Calculated properties

Formula & System & Theory & Remark & Calculated E$_g$(doped) − E$_g$(undoped), taken between host-like band edges [eV] \\
\hline
AlAs (F-43m) with Si on 6.25% of the Al sites (1.4×10²¹ cm⁻³) & periodic array of neutral dopants, at the undoped r2SCAN lattice, no spin-orbit coupling & HSE06 on r2SCAN geometries & this method missed its lab check & -0.066 \\